First-principles data

## 180-degree domain wall lying in (010) in ferroelectric Pca21 ZrO2, with the tetragonal pattern reversed and the polar layers in register, which is locally Pbca, strained across the polar axis by 0% along a and +1.5% along b
HSE06 on r2SCAN+rVV10 geometries results
remark: not checked against measurements
γDW: 10.8 mJ/m²

## head-to-tail 90° domain wall on the (011) plane in Pca21 Hf0.5Zr0.5O2, a twin that exchanges b and c, by the operation (a,c,b), cations ordered in planes that alternate along a
LDA on r2SCAN+rVV10 geometries results
remark: not checked against measurements
γDW: 296.4 mJ/m²
Em of the whole wall for one step, with O retained in its cation tetrahedron: 19.5 mJ/m²